{"compound": "SnGe2Te3", "space_group": "Cm", "system": "(010) face, 6.5 Å thick", "method": "TPSS", "remark": "doubtful: it includes the strain energy of another functional's geometry", "surface energy [J/m²]": 0.3}
{"compound": "YFe2Si2 (yttrium iron silicide)", "space_group": "I4/mmm", "system": "(100) face, 9.8 Å thick", "method": "r²SCAN", "remark": "doubtful: it includes the strain energy of another functional's geometry", "surface energy [J/m²]": 2.6}
{"compound": "MoSiC2", "space_group": "R3m", "system": "(11-20) face, 7.8 Å thick", "method": "PBEsol", "remark": "doubtful: it includes the strain energy of another functional's geometry", "surface energy [J/m²]": 2.2}
{"compound": "CuNbO3 (copper niobium oxide)", "space_group": "R-3c", "system": "(11-20) face, 10.3 Å thick", "method": "MACE-MPA-0 (machine-learned potential)", "surface energy [J/m²]": 0.4}
{"compound": "iron palladium", "space_group": "R-3m", "system": "(11-20) face, 6.8 Å thick", "method": "LDA", "remark": "doubtful: it includes the strain energy of another functional's geometry", "surface energy [J/m²]": 2.4}
{"compound": "pyrite-type zinc diselenide", "space_group": "Pa-3", "system": "(110) face, 9.0 Å thick", "method": "PET-MAD-S 1.6 (machine-learned potential)", "surface energy [J/m²]": 0.4}
{"compound": "hcp lutetium", "system": "(0001) face, 16.1 Å thick", "method": "PET-MAD-S 1.6 (machine-learned potential)", "surface energy [J/m²]": 1.2}
{"compound": "CoNiSi2", "space_group": "Pmn21", "system": "(010) surface, 10.3 Å film", "method": "PET-OMat-S (machine-learned potential)", "surface energy [J/m²]": 2.4}
{"compound": "tungsten mononitride", "space_group": "P63mc", "system": "(10-10) face, 5.0 Å thick", "method": "PBE", "remark": "doubtful: it includes the strain energy of another functional's geometry", "surface energy [J/m²]": 0.9}
{"compound": "tetragonal tungsten disilicide", "system": "(001) face, 15.7 Å thick", "method": "r²SCAN", "remark": "doubtful: it includes the strain energy of another functional's geometry", "surface energy [J/m²]": 2.6}
{"compound": "C11b NbSi2", "space_group": "I4/mmm", "system": "(001) surface, 12.3 Å film", "method": "PBEsol", "surface energy [J/m²]": 2.0}
{"compound": "stishovite (silica)", "space_group": "P42/mnm", "system": "(110) face, 14.8 Å thick", "observed": "SiO2 (phase not stated): mean surface energy = 0.287 J/m² (surface free energy in vacuo)", "method": "LDA", "remark": "doubtful: it includes the strain energy of another functional's geometry", "surface energy [J/m²]": 1.7}
{"compound": "intermetallic Ti2PdZn", "space_group": "P4mm", "system": "(110) face, 4.5 Å thick", "method": "PBE", "surface energy [J/m²]": 1.5}
{"compound": "TiSnO4 (titanium tin oxide)", "space_group": "Cmmm", "system": "(010) face, 13.3 Å thick", "method": "r²SCAN", "remark": "doubtful: it includes the strain energy of another functional's geometry", "surface energy [J/m²]": 1.0}
{"compound": "ZrVWC2 (zirconium vanadium tungsten carbide)", "space_group": "R3m", "system": "(11-20) face, 9.3 Å thick", "method": "SevenNet-l3i5 (machine-learned potential)", "surface energy [J/m²]": 3.1}
{"compound": "molybdenum mononitride", "space_group": "P63/mmc", "system": "(10-10) face, 4.9 Å thick", "method": "BLYP", "remark": "doubtful: it includes the strain energy of another functional's geometry", "surface energy [J/m²]": 1.5}
{"compound": "pyrite-type palladium diselenide", "system": "(010) face, 12.5 Å thick", "method": "PET-OMat-S (machine-learned potential)", "surface energy [J/m²]": 0.2}
{"compound": "BeCd2SSe2", "space_group": "Imm2", "system": "(010) face, 12.3 Å thick", "method": "PBE", "surface energy [J/m²]": 0.3}
{"compound": "merenskyite (palladium ditelluride)", "system": "(10-10) face, 10.6 Å thick", "method": "LDA", "remark": "doubtful: it includes the strain energy of another functional's geometry", "surface energy [J/m²]": 0.7}
{"compound": "CoNiGeSi", "space_group": "Pmc21", "system": "(010) face, 5.8 Å thick", "method": "RPBE", "remark": "doubtful: it includes the strain energy of another functional's geometry", "surface energy [J/m²]": 1.7}
{"compound": "lithium iron arsenide", "space_group": "P4/nmm", "system": "(100) face, 7.6 Å thick", "method": "revPBE", "remark": "doubtful: it includes the strain energy of another functional's geometry", "surface energy [J/m²]": 1.0}
{"compound": "TiNbN2", "space_group": "P-6m2", "system": "(11-20) surface, 4.4 Å film", "method": "PBE", "surface energy [J/m²]": 2.6}
{"compound": "tetragonal diplatinum silicide", "system": "(100) face, 9.9 Å thick", "method": "optB86b-vdW", "surface energy [J/m²]": 1.9}
{"compound": "intermetallic NiPt", "space_group": "R-3m", "system": "(10-10) face, 6.2 Å thick", "method": "PBEsol", "surface energy [J/m²]": 2.3}